First-principles data

## aqueous [Nb(SO4)(OH)3(H2O)2], distorted octahedral, singlet, ligand bound by 1 sulfuryl O; ligand, in any protonation state: sulfate
ωB97M-V/SMD//B3LYP-D4 with no outer waters results
HOMO energy: -10.456 eV
LUMO energy (may be a diffuse state): -0.049 eV
continuum solvation energy: -218.5 kJ/mol
dipole moment: 17.84 D

## aqueous [NbOF2(OH)(H2O)2], distorted octahedral, singlet
ωB97M-V/SMD//B3LYP-D4 with no outer waters results
HOMO energy: -11.430 eV
LUMO energy (may be a diffuse state): 0.617 eV
continuum solvation energy: -145.8 kJ/mol
dipole moment: 13.11 D

## aqueous [MoO(H2O)5]²⁺, distorted octahedral, singlet
ωB97M-V/SMD//B3LYP-D4 with no outer waters results
HOMO energy: -8.627 eV
LUMO energy (may be a diffuse state): 0.321 eV
continuum solvation energy: -1026.8 kJ/mol
dipole moment (about the center of mass): 14.20 D

## aqueous species AuI2⁻, S = 0 state in a linear coordination environment
ωB97M-V/SMD//B3LYP-D4 with no outer waters results
HOMO energy: -8.455 eV
LUMO energy (may be a diffuse state): 0.730 eV
continuum solvation energy: -175.9 kJ/mol
dipole moment (about the center of mass): 0.01 D